DFT results

DFT-r2SCAN predicts that a substitutional yttrium impurity (Y_{Ge}) in germanium (Ge) (at the measured lattice, charge +1, atom: Ge with 3 Ge at 2.40 to 2.63 Å and 1 Y at 2.69 Å, 2.6 Å from the defect) has a Bader charge of Ge (ground state) of -0.31 e and a change in the Bader charge of Ge (from the perfect crystal) of -0.31 e.